Computed values

Formula; Symmetry; System; Functional; Remark; Heat of formation [eV atom⁻¹]; experiment
GeSiO₄; F-43m, #216; -; PBEsol; -; -2.18; -
Ta₃Co₃GeSi₂; P-6, #174; -; AM05; -; -0.61; -
AuCuBr₂; P3m1, #156; -; WC; -; -0.04; -
Cu2TeSe; P-6m2; -; PBEsol; -; -0.02; -
YTi2S4I; P4/mmm; -; PBEsol; -; -1.39; -
AlBiFe2O6; R3; -; revTPSS; doubtful: it includes the strain energy of another functional's geometry; -1.61; -
As2Te2Se; R3m; -; PBE+D3(BJ); -; -0.04; -
GeSi₂C₂Sn; P3m1, #156; -; PET-OMat-S (machine-learned potential); doubtful: it includes the strain energy of another functional's geometry; 0.09; -
InGa3O6; R3; -; LDA; doubtful: it includes the strain energy of another functional's geometry; -2.03; -
1T-iron dichloride; -; -; rev-vdW-DF2; -; -0.84; FeCl2 (lawrencite, R-3m): formation enthalpy = -341.8 kJ/mol, or -1.181 eV/atom (298 K)
Mo₃Cr₃Ga₂; R32, #155; -; PBE; doubtful: it includes the strain energy of another functional's geometry; -0.05; -
Bi4Se3Te3; -; sheet; revTPSS; doubtful: it includes the strain energy of another functional's geometry; -0.34; -